Within r2SCAN+rVV10, a neutral vacant I site (site 1 of 2) in rhombohedral Sc<sub>7</sub>NiI<sub>12</sub> (R-3) (40-atom simulation cell, with respect to the elemental phases) (remark: doubtful: it includes the strain energy of another functional's geometry) is found to have an E<sub>form</sub> of 3.79 eV.